{"formula": "orthorhombic Na5AsS4Cl2", "sg": "Amm2", "xc": "r²SCAN+rVV10 shifted to the HSE06 gap", "lowest photon energy with direct absorption coefficient α_dir ≥ 1 μm⁻¹ [eV]": 3.73, "computed E_onset − Eg [eV]": 0.51, "lowest photon energy with direct absorption coefficient α_dir ≥ 10 μm⁻¹ [eV]": 4.34, "direct absorption coefficient at 589 nm [per μm]": 0.00, "ideal solar cell efficiency η (thickness L = 0.5 μm, direct absorption) [%]": 0.8}
{"formula": "orthorhombic LiTl2PS4", "sg": "Fddd", "xc": "r²SCAN+rVV10 shifted to the HSE06 gap", "lowest photon energy with direct absorption coefficient α_dir ≥ 1 μm⁻¹ [eV]": 2.95, "computed E_onset − Eg [eV]": 0.21, "lowest photon energy with direct absorption coefficient α_dir ≥ 10 μm⁻¹ [eV]": 3.64, "direct absorption coefficient at 589 nm [per μm]": 0.00, "ideal solar cell efficiency η (thickness L = 0.5 μm, direct absorption) [%]": 5.0}
{"formula": "C14H15NO5S", "sg": "Cc", "xc": "r²SCAN+rVV10 shifted to the HSE06 gap", "lowest photon energy with direct absorption coefficient α_dir ≥ 1 μm⁻¹ [eV]": 3.64, "computed E_onset − Eg [eV]": 0.00, "lowest photon energy with direct absorption coefficient α_dir ≥ 10 μm⁻¹ [eV]": 3.66, "direct absorption coefficient at 589 nm [per μm]": 0.00, "ideal solar cell efficiency η (thickness L = 0.5 μm, direct absorption) [%]": 0.7}
{"formula": "RbNa2Fe3(P2O7)2Cl", "sg": "C2/c", "xc": "r²SCAN+U shifted to the HSE06 gap", "lowest photon energy with direct absorption coefficient α_dir ≥ 1 μm⁻¹ [eV]": 5.51, "computed E_onset − Eg [eV]": 1.30, "lowest photon energy with direct absorption coefficient α_dir ≥ 10 μm⁻¹ [eV]": 6.05, "direct absorption coefficient at 589 nm [per μm]": 0.00, "ideal solar cell efficiency η (thickness L = 0.5 μm, direct absorption) [%]": 0.0}
{"formula": "C10H16Cl4Se", "sg": "C2/c", "xc": "r²SCAN+rVV10 shifted to the HSE06 gap", "lowest photon energy with direct absorption coefficient α_dir ≥ 1 μm⁻¹ [eV]": 4.73, "computed E_onset − Eg [eV]": 0.02, "lowest photon energy with direct absorption coefficient α_dir ≥ 10 μm⁻¹ [eV]": 4.77, "direct absorption coefficient at 589 nm [per μm]": 0.00, "ideal solar cell efficiency η (thickness L = 0.5 μm, direct absorption) [%]": 0.0}
{"formula": "monoclinic Y2FeCrO6", "sg": "P2_1/c", "xc": "r²SCAN+U shifted to the HSE06 gap", "lowest photon energy with direct absorption coefficient α_dir ≥ 1 μm⁻¹ [eV]": 3.27, "computed E_onset − Eg [eV]": 0.18, "lowest photon energy with direct absorption coefficient α_dir ≥ 10 μm⁻¹ [eV]": 3.50, "direct absorption coefficient at 589 nm [per μm]": 0.00, "ideal solar cell efficiency η (thickness L = 0.5 μm, direct absorption) [%]": 2.4}
{"formula": "triclinic C10H15CuN3O4", "sg": "P-1", "xc": "r²SCAN+rVV10 shifted to the HSE06 gap", "lowest photon energy with direct absorption coefficient α_dir ≥ 1 μm⁻¹ [eV]": 3.69, "computed E_onset − Eg [eV]": 0.35, "lowest photon energy with direct absorption coefficient α_dir ≥ 10 μm⁻¹ [eV]": 4.37, "direct absorption coefficient at 589 nm [per μm]": 0.00, "ideal solar cell efficiency η (thickness L = 0.5 μm, direct absorption) [%]": 0.5}
{"formula": "triclinic C16H15BrCl3NO2", "sg": "P-1", "xc": "r²SCAN+rVV10 shifted to the HSE06 gap", "lowest photon energy with direct absorption coefficient α_dir ≥ 1 μm⁻¹ [eV]": 2.91, "computed E_onset − Eg [eV]": 0.05, "lowest photon energy with direct absorption coefficient α_dir ≥ 10 μm⁻¹ [eV]": 4.47, "direct absorption coefficient at 589 nm [per μm]": 0.00, "ideal solar cell efficiency η (thickness L = 0.5 μm, direct absorption) [%]": 3.8}
{"formula": "PdSO3", "sg": "P21/m", "xc": "r²SCAN+rVV10 shifted to the HSE06 gap", "lowest photon energy with direct absorption coefficient α_dir ≥ 1 μm⁻¹ [eV]": 3.63, "computed E_onset − Eg [eV]": 0.34, "lowest photon energy with direct absorption coefficient α_dir ≥ 10 μm⁻¹ [eV]": 3.74, "direct absorption coefficient at 589 nm [per μm]": 0.00, "ideal solar cell efficiency η (thickness L = 0.5 μm, direct absorption) [%]": 0.8}
{"formula": "rhombohedral bismuth orthoborate", "sg": "R3m", "xc": "r²SCAN shifted to the HSE06 gap + SOC", "lowest photon energy with direct absorption coefficient α_dir ≥ 1 μm⁻¹ [eV]": 4.55, "computed E_onset − Eg [eV]": 0.44, "lowest photon energy with direct absorption coefficient α_dir ≥ 10 μm⁻¹ [eV]": 4.65, "direct absorption coefficient at 589 nm [per μm]": 0.00, "ideal solar cell efficiency η (thickness L = 0.5 μm, direct absorption) [%]": 0.0}
{"formula": "monoclinic CsAgBeF4", "sg": "P2_1/m", "xc": "r²SCAN shifted to the HSE06 gap", "lowest photon energy with direct absorption coefficient α_dir ≥ 1 μm⁻¹ [eV]": 5.52, "computed E_onset − Eg [eV]": 0.85, "lowest photon energy with direct absorption coefficient α_dir ≥ 10 μm⁻¹ [eV]": 7.52, "direct absorption coefficient at 589 nm [per μm]": 0.00, "ideal solar cell efficiency η (thickness L = 0.5 μm, direct absorption) [%]": 0.0}
{"formula": "trigonal Tl2SnF6", "sg": "P-3m1", "xc": "r²SCAN shifted to the HSE06 gap", "lowest photon energy with direct absorption coefficient α_dir ≥ 1 μm⁻¹ [eV]": 5.55, "computed E_onset − Eg [eV]": 0.06, "lowest photon energy with direct absorption coefficient α_dir ≥ 10 μm⁻¹ [eV]": 5.75, "direct absorption coefficient at 589 nm [per μm]": 0.00, "ideal solar cell efficiency η (thickness L = 0.5 μm, direct absorption) [%]": 0.0}